Computed values

Compound	Symmetry	Case	Method	Remark	Result
ordered In0.25Al0.75As0.25Sb0.75	Cm, #8	+3% biaxial strain in the (001) plane, other dimensions held	GGA-PBEsol	-	softest optical mode frequency at q = 0 (negative if unstable) 42.13 1/cm
MoIrCuAl3	P2/m, #10	-	GGA-PBEsol	-	softest optical mode frequency at q = 0 (negative if unstable) 93.75 1/cm
Mg5Ni	P4/mmm, #123	-	PET-OMat-S (machine-learned potential)	-	softest optical mode frequency at q = 0 (negative if unstable) 94.87 1/cm
Sn6SiO8	F-43m, #216	at 5 GPa	GGA-PBEsol	-	softest optical mode frequency at q = 0 (negative if unstable) -69.33 1/cm
TiIn3	I4/mmm, #139	-	HSE12s	-	softest optical mode frequency at q = 0 (negative if unstable) 79.48 1/cm
Hf4N4At3Br	Fmm2, #42	-	rVV10	-	softest optical mode frequency at q = 0 (negative if unstable) 34.46 1/cm
BeCu2Cl4	I-42m	at 16 GPa	HSE	-	softest optical mode frequency at q = 0 (negative if unstable) 53.89 1/cm
ZrMoN	P4/nmm, #129	-	MACE-MPA-0 (machine-learned potential)	-	softest optical mode frequency at q = 0 (negative if unstable) 121.8 1/cm
TiClI3	P6_3mc, #186	-	MACE-MPA-0+D3(BJ) (machine-learned potential)	-	softest optical mode frequency at q = 0 (negative if unstable) 26.27 1/cm
ordered Sn0.25Si0.75	P-4m2, #115	at 0.5 GPa	r²SCAN	-	softest optical mode frequency at q = 0 (negative if unstable) 106.7 1/cm; average lattice thermal conductivity at 300 K 61.98 W m⁻¹ K⁻¹; lattice thermal conductivity perpendicular to the c axis at 300 K 68.40 W m⁻¹ K⁻¹; c-axis component of the lattice thermal conductivity tensor at 300 K 49.14 W m⁻¹ K⁻¹; average κL at 300 K (isotopically pure) 69.49 W m⁻¹ K⁻¹
Sr5BaO6	C2/m	-	PET-MAD-S 1.6 (machine-learned potential)	-	softest optical mode frequency at q = 0 (negative if unstable) 88.04 1/cm; average lattice thermal conductivity at 300 K 4.313 W m⁻¹ K⁻¹; average κL at 300 K (isotopically pure) 4.321 W m⁻¹ K⁻¹
Hf2Al	P6_3/mmc, #194	-	PET-MAD-S 1.6 (machine-learned potential)	-	softest optical mode frequency at q = 0 (negative if unstable) 88.18 1/cm
Sc2InAl2N5	R-3m	at 8 GPa	GGA-PBEsol	-	softest optical mode frequency at q = 0 (negative if unstable) 106.3 1/cm; average lattice thermal conductivity at 300 K 17.08 W m⁻¹ K⁻¹; lattice thermal conductivity perpendicular to the c axis at 300 K 20.06 W m⁻¹ K⁻¹; c-axis component of the lattice thermal conductivity tensor at 300 K 11.12 W m⁻¹ K⁻¹; average κL at 300 K (isotopically pure) 17.09 W m⁻¹ K⁻¹
Cs2HgGeCl6	Fm-3m, #225	-	vdW-DF3-opt2	-	softest optical mode frequency at q = 0 (negative if unstable) 29.65 1/cm
Sr6CuN	C2/m, #12	-	GGA-PBEsol	-	softest optical mode frequency at q = 0 (negative if unstable) 51.37 1/cm
Ti2AlN	P63/mmc	+1% uniaxial strain along [1-100]	HSE	-	softest optical mode frequency at q = 0 (negative if unstable) 110.3 1/cm
AgPS	Pnma, #62	-	PET-OMat-S (machine-learned potential)	-	softest optical mode frequency at q = 0 (negative if unstable) 21.07 1/cm
A15 V3Pt	Pm-3n	-	GGA-PBEsol	-	softest optical mode frequency at q = 0 (negative if unstable) 92.64 1/cm
SrZnPt2Sn	I-4m2, #119	-	GAM	-	softest optical mode frequency at q = 0 (negative if unstable) 69.41 1/cm
ordered LaAs0.5Sb0.5	P4/mmm, #123	-	r²SCAN	-	softest optical mode frequency at q = 0 (negative if unstable) 66.19 1/cm
Mn7Ir	I4/mmm, #139	-	GGA-PBEsol	doubtful	softest optical mode frequency at q = 0 (negative if unstable) 135.3 1/cm
B4N2PAs	P3m1, #156	+1.5% shear strain between [11-20] and [0001]	PET-MAD-S 1.6 (machine-learned potential)	-	softest optical mode frequency at q = 0 (negative if unstable) 138.1 1/cm
MnFe2Ru	I4/mmm, #139	-	GGA-PBEsol	-	softest optical mode frequency at q = 0 (negative if unstable) 134.7 1/cm
Ag2CdGeSeTe3	Cm	+1% uniaxial strain along [100]	GGA-PBEsol	-	softest optical mode frequency at q = 0 (negative if unstable) 26.87 1/cm
Cu7Si	Fm-3m, #225	+1% uniaxial strain along [110], other dimensions held	GGA-PBEsol	-	softest optical mode frequency at q = 0 (negative if unstable) 83.05 1/cm
Ca2Rh3As	R-3m, #166	-	HSE12s	-	softest optical mode frequency at q = 0 (negative if unstable) 97.13 1/cm
Al2GaB2P5	Cm, #8	+4.5% uniaxial strain along [010]	r²SCAN	-	softest optical mode frequency at q = 0 (negative if unstable) 113.4 1/cm
TiV2MoO6	R3, #146	-	r²SCAN	doubtful	softest optical mode frequency at q = 0 (negative if unstable) 113.0 1/cm
KNaPH	P3m1, #156	-	WC	-	softest optical mode frequency at q = 0 (negative if unstable) 77.21 1/cm
Hf2ZrSeTe5	P3m1, #156	at 4 GPa	r²SCAN+D3(BJ)	-	softest optical mode frequency at q = 0 (negative if unstable) 27.37 1/cm
Sr2Ca2Bi2S	I4/mmm, #139	-4.5% uniaxial strain along [001]	PET-MAD-S 1.6 (machine-learned potential)	-	softest optical mode frequency at q = 0 (negative if unstable) 39.75 1/cm
InGa5P4As2	P1, #1	-	GGA-PBEsol	-	softest optical mode frequency at q = 0 (negative if unstable) 63.42 1/cm